Simulation summary

Within r2SCAN+rVV10, a t-ZrO2 (101) slab in vacuum (P42/nmc, 6 cation layers) (indexed on a 3.6 × 3.6 × 5.2 Å cell, 1×2 cell, bare, doped with 1 Si for Zr per 91 Å² cell, dopants in the second cation layer) (remark: not checked against measurements) is found to have a solution energy with α-cristobalite consumed and monoclinic ZrO2 released of 0.610 eV per Si and a dopant-induced shift in the vacuum-level step ΔE_vac (dopant side minus far side) of 0.08 eV.